Simulation summary

1. cubic SrTiO3 (space group Pm-3m), +3% uniaxial strain along [001]: r2SCAN+D3(BJ) min. optical phonon freq. at Γ (imag. as negative) -216.0 1/cm